{"formula": "wurtzite AlN", "sg": "P63mc", "case": "C on N's site, in the growth that favours it most", "xc": "r²SCAN with HSE06 band edges", "formation energy ΔEf with the Fermi level at the center of the bandgap [eV]": 1.30}
{"formula": "FeAs4", "sg": "C2221", "case": "Se on As's site, site 8c at 0.18 0.19 0.62, in the growth that favours it most", "xc": "r²SCAN with HSE06 band edges", "formation energy ΔEf with the Fermi level at the center of the bandgap [eV]": 0.56}
{"formula": "RbZn(HSeO3)2Cl", "sg": "P2/c", "case": "N on O's site, site 4g at 0.25 0.45 0.12, in the growth that favours it most", "xc": "r²SCAN with HSE06 band edges", "formation energy ΔEf with the Fermi level at the center of the bandgap [eV]": 2.94}
{"formula": "1T-ZrS2", "case": "Ta_Zr defect, growth conditions giving the lowest defect formation energy", "xc": "r²SCAN+rVV10 with HSE06 band edges", "formation energy ΔEf with the Fermi level at the center of the bandgap [eV]": 0.00}
{"formula": "Ca5SeS4", "sg": "No. 12", "case": "Se_S defect, Wyckoff position 4i (0.4, 0, 0.1), at the chemical potential limit that most favours the defect", "xc": "r²SCAN with HSE06 band edges", "formation energy ΔEf with the Fermi level at the center of the bandgap [eV]": 0.06}
{"formula": "K6Na3GaSb4", "sg": "No. 194", "case": "V_Sb defect, 2a site (0, 0, 0), most favorable growth conditions for the defect", "xc": "r²SCAN+rVV10 with HSE06 band edges", "remark": "further charges may be stable", "formation energy ΔEf with the Fermi level at the center of the bandgap [eV]": 1.99}
{"formula": "Sc3Ga5O12", "sg": "No. 230", "case": "Ga_Sc defect, growth conditions giving the lowest defect formation energy", "xc": "r²SCAN with HSE06 band edges", "formation energy ΔEf with the Fermi level at the center of the bandgap [eV]": 1.41}
{"formula": "InSbS", "sg": "C2/m", "case": "Br on S's site, in the growth that favours it most", "xc": "r²SCAN+rVV10 with HSE06 band edges", "remark": "further charges may be stable", "formation energy ΔEf with the Fermi level at the center of the bandgap [eV]": 0.69}
{"formula": "Ag2HgGeS4", "sg": "No. 121", "case": "V_Hg defect, growth conditions giving the lowest defect formation energy", "xc": "r²SCAN with HSE06 band edges", "remark": "further charges may be stable", "formation energy ΔEf with the Fermi level at the center of the bandgap [eV]": 1.32}
{"formula": "La3CuSiS7", "sg": "No. 173", "case": "Si_Cu defect, growth conditions giving the lowest defect formation energy", "xc": "r²SCAN with HSE06 band edges", "remark": "further charges may be stable", "formation energy ΔEf with the Fermi level at the center of the bandgap [eV]": 0.87}
{"formula": "ZnPt3O6", "sg": "Cmmm", "case": "S on O's site, site 8p at 0.21 0.37 0, in equilibrium with the phases into which the crystal would decompose", "xc": "r²SCAN with HSE06 band edges", "formation energy ΔEf with the Fermi level at the center of the bandgap [eV]": 3.69}
{"formula": "PtSiSb", "sg": "Pbca", "case": "Se on Sb's site, in the growth that favours it most", "xc": "r²SCAN with HSE06 band edges", "formation energy ΔEf with the Fermi level at the center of the bandgap [eV]": 0.75}
{"formula": "Rb2In2(Te4O10)(TeO3)2", "sg": "No. 2", "case": "Sn_In defect, 1a site (0, 0, 0), most favorable growth conditions for the defect", "xc": "r²SCAN with HSE06 band edges", "formation energy ΔEf with the Fermi level at the center of the bandgap [eV]": -0.11}
{"formula": "Y2SiO5", "sg": "P21/c", "case": "Y vacancy, site 4e at 0.03 0.13 0.23, in the growth that favours it most", "xc": "r²SCAN with HSE06 band edges", "formation energy ΔEf with the Fermi level at the center of the bandgap [eV]": 0.70}
{"formula": "xenotime ErPO4", "case": "O_i defect, growth conditions giving the lowest defect formation energy", "xc": "r²SCAN with HSE06 band edges", "formation energy ΔEf with the Fermi level at the center of the bandgap [eV]": 3.32}
{"formula": "MgGeN2", "sg": "No. 122", "case": "Ge_Mg defect, reservoirs: phases into which the host would decompose", "xc": "r²SCAN with HSE06 band edges", "formation energy ΔEf with the Fermi level at the center of the bandgap [eV]": 1.62}
{"formula": "ZnGa4As4S", "sg": "No. 160", "case": "V_Ga defect, 3a site (0, 0, 0.4), most favorable growth conditions for the defect", "xc": "r²SCAN with HSE06 band edges", "remark": "further charges may be stable", "formation energy ΔEf with the Fermi level at the center of the bandgap [eV]": 1.31}
{"formula": "ThCl4", "sg": "I41/amd", "case": "interstitial Cl, in the growth that favours it most", "xc": "r²SCAN+rVV10 with HSE06 band edges", "formation energy ΔEf with the Fermi level at the center of the bandgap [eV]": 0.33}
{"formula": "Zn4(P2S6)3", "sg": "No. 12", "case": "V_S defect, Wyckoff position 4i (0.4, 0, 0.12), at the chemical potential limit that most favours the defect", "xc": "r²SCAN+rVV10 with HSE06 band edges", "remark": "further charges may be stable; From another starting structure this defect rearranged the whole cell, so a lower form exists, its energies are upper limits, and its levels may be wrong", "formation energy ΔEf with the Fermi level at the center of the bandgap [eV]": 1.14}
{"formula": "Cs2Ba3Cu2Sb2S10", "sg": "C2/m", "case": "Br on S's site, site 8j at 0.17 0.26 0.23, in the growth that favours it most", "xc": "r²SCAN+rVV10 with HSE06 band edges", "remark": "further charges may be stable", "formation energy ΔEf with the Fermi level at the center of the bandgap [eV]": 0.93}
{"formula": "SrAs", "sg": "No. 189", "case": "S_As defect, Wyckoff site 4h, x = 1/3, y = 2/3, z = 0.21, optimal growth conditions for forming this defect", "xc": "r²SCAN+rVV10 with HSE06 band edges", "remark": "further charges may be stable", "formation energy ΔEf with the Fermi level at the center of the bandgap [eV]": 0.87}
{"formula": "BaSnS3", "sg": "No. 62", "case": "Ba_Sn defect, growth conditions giving the lowest defect formation energy", "xc": "r²SCAN+rVV10 with HSE06 band edges", "remark": "further charges may be stable", "formation energy ΔEf with the Fermi level at the center of the bandgap [eV]": 3.01}
{"formula": "MgZn2Se3", "sg": "No. 9", "case": "Al_Mg defect, growth conditions giving the lowest defect formation energy", "xc": "r²SCAN with HSE06 band edges", "formation energy ΔEf with the Fermi level at the center of the bandgap [eV]": -0.38}
{"formula": "CdZnTe2", "sg": "No. 156", "case": "Cd_i defect, growth conditions giving the lowest defect formation energy", "xc": "r²SCAN+rVV10 with HSE06 band edges", "remark": "further charges may be stable", "formation energy ΔEf with the Fermi level at the center of the bandgap [eV]": 1.65}
{"formula": "La2OSeF2", "sg": "No. 166", "case": "Br_Se defect, growth conditions giving the lowest defect formation energy", "xc": "r²SCAN with HSE06 band edges", "remark": "further charges may be stable", "formation energy ΔEf with the Fermi level at the center of the bandgap [eV]": -0.40}
{"formula": "ZnAlAsSe", "sg": "No. 160", "case": "C_As defect, growth conditions giving the lowest defect formation energy", "xc": "r²SCAN with HSE06 band edges", "formation energy ΔEf with the Fermi level at the center of the bandgap [eV]": 1.31}
{"formula": "BaHfSi3O9", "sg": "No. 188", "case": "K_Ba defect, growth conditions giving the lowest defect formation energy", "xc": "r²SCAN with HSE06 band edges", "remark": "further charges may be stable", "formation energy ΔEf with the Fermi level at the center of the bandgap [eV]": -0.19}
{"formula": "MgZrN2", "sg": "No. 141", "case": "H_i defect, growth conditions giving the lowest defect formation energy", "xc": "r²SCAN with HSE06 band edges", "formation energy ΔEf with the Fermi level at the center of the bandgap [eV]": 0.68}
{"formula": "BiSb7Te12", "sg": "No. 12", "case": "Sn_Sb defect, Wyckoff 8j, (x, y, z) = (0.15, 0.38, 0.19), defect E_f minimized over growth conditions", "xc": "r²SCAN+rVV10 with HSE06 band edges", "formation energy ΔEf with the Fermi level at the center of the bandgap [eV]": -0.19}
{"formula": "thoreaulite (SnTa2O6)", "case": "V_Ta defect, growth conditions giving the lowest defect formation energy", "xc": "r²SCAN with HSE06 band edges", "formation energy ΔEf with the Fermi level at the center of the bandgap [eV]": 4.00}
{"formula": "emplectite BiCuS2", "case": "V_S defect, Wyckoff position 4c at (0.38, 0.25, 0.68), growth conditions giving the defect its lowest formation energy", "xc": "r²SCAN+rVV10 with HSE06 band edges", "remark": "further charges may be stable", "formation energy ΔEf with the Fermi level at the center of the bandgap [eV]": 1.48}
{"formula": "3R-MoSeS", "case": "S_Mo defect, growth conditions giving the lowest defect formation energy", "xc": "r²SCAN+rVV10 with HSE06 band edges", "formation energy ΔEf with the Fermi level at the center of the bandgap [eV]": 3.68}